Computed values

Mg4CsP2As (space group #123) | PBEsol+D3(BJ) | volume per atom 23.9 Å³ per atom
MgZr2ScN (space group #123), +1.6% biaxial strain parallel to (001) | HISS | volume per atom 18.5 Å³ per atom